transition-state theory with Eckart tunneling on CCSD(T)//ωB97X-D3(BJ) run on gas-phase proton-transfer reaction RuH(O)F₃ + H₂ → RuH₂(O)F₂ + HF (remark: the same calculation in ωB97M-V missed its lab check on rates; a species has a lower, rearranged form; its basis overbinds saddles with such heavy atoms, so the barrier is probably too low) finished: log10 k at 100 °C (high-pressure limit, k in cm³ molecule⁻¹ s⁻¹) = -25.8, log10 k at 200 °C (high-pressure limit, k in cm³ molecule⁻¹ s⁻¹) = -22.9, log10 k at 300 °C (high-pressure limit, k in cm³ molecule⁻¹ s⁻¹) = -21.0, log10 k at 400 °C (high-pressure limit, k in cm³ molecule⁻¹ s⁻¹) = -19.7